DFT results

rhombohedral PtCoO2 [R-3m], delafossite structure, in shear on (0001) along [01-10], other stresses relaxed / RPBE (remark: the same calculation in r2SCAN missed its lab check) / τ_ideal (true shear stress, first peak) 26.0 GPa